DFT results

* AgCuZnGeTe4 [I-4]: r²SCAN+rVV10 mean linear thermal expansion coefficient at 300 K within the full quasi-harmonic approximation (r2SCAN) 9.3 ppm/°C, absolute ratio of negative- to positive-Grüneisen mode contributions to thermal expansion at 300 K, calculated with r²SCAN 18 %, lowest linear thermal expansion coefficient in any direction at 300 K (r2SCAN) 4.3 ppm/°C, highest linear thermal expansivity over all directions at 300 K from r2SCAN 11.1 ppm/°C
* CaMgSi [P4/nmm]: r2SCAN mean linear thermal expansion coefficient at 300 K within the full quasi-harmonic approximation (r2SCAN) 16.1 ppm/°C, absolute ratio of negative- to positive-Grüneisen mode contributions to thermal expansion at 300 K, calculated with r²SCAN 0.00 %, lowest linear thermal expansion coefficient in any direction at 300 K (r2SCAN) 12.6 ppm/°C, highest linear thermal expansivity over all directions at 300 K from r2SCAN 16.4 ppm/°C
* CaAs2O6 [P-31m]: r2SCAN mean linear thermal expansion coefficient at 300 K within the full quasi-harmonic approximation (r2SCAN) 6.5 ppm/°C, absolute ratio of negative- to positive-Grüneisen mode contributions to thermal expansion at 300 K, calculated with r²SCAN 1 %, lowest linear thermal expansion coefficient in any direction at 300 K (r2SCAN) 5.4 ppm/°C, highest linear thermal expansivity over all directions at 300 K from r2SCAN 8.1 ppm/°C
* aluminium nitride [F-43m]: r²SCAN+rVV10 mean linear thermal expansion coefficient at 300 K within the full quasi-harmonic approximation (r2SCAN) 3.1 ppm/°C, absolute ratio of negative- to positive-Grüneisen mode contributions to thermal expansion at 300 K, calculated with r²SCAN 2 % [experiment: AlN (P63mc): linear thermal expansion coefficient = 4.4 10⁻⁶/K (ceramic, approximate)]